Computed values

1. ReCl6 (R-3): r2SCAN+rVV10 shear modulus 10.6 GPa, Young's modulus 26.5 GPa, Poisson ratio 0.26, density 3.99 g/cm³, hydrostatic bulk modulus 18.0 GPa, universal anisotropy index 0.26
2. Zr4AlGeC2 (P-6m2): r²SCAN states at the Fermi level 0.36 per eV per atom
3. Mn2InTaO6 (No. 146): r2SCAN+U electron effective mass 0.45 m_e
4. BaPtAl4Ge2 (No. 166): r²SCAN quadrupole coupling size (Ge) 9.01 MHz, highest NQR line (Ge) 1.50 MHz